First-principles data

When an O atom (neighbours Zn at 1.83 Å (which has 3 O), Ga at 1.84 Å (4 O), In at 2.15 Å (6 O); 3.07 Å from the defect) at an O vacancy (charge +2; the missing O was bonded to 1 Ga and 3 Zn; nearest metals Ga at 2.3 Å, Zn at 2.6 Å, Zn at 3.1 Å, Zn at 3.5 Å and Ga at 3.6 Å) in low-density non-crystalline InGaZnO4 (mass density 5.53 g/cm³) (broadening width 1 eV, energies corrected to reproduce the experimental peak in ZnO) is calculated with r²SCAN with half a core hole (remark: not checked against measurements; a learned potential made the glass), the O K-edge XAS peak cross-section (1st of 2 peaks) is 1.02 Mb and the O K-edge absorption cross section at the 2nd of 2 peaks is 1.11 Mb.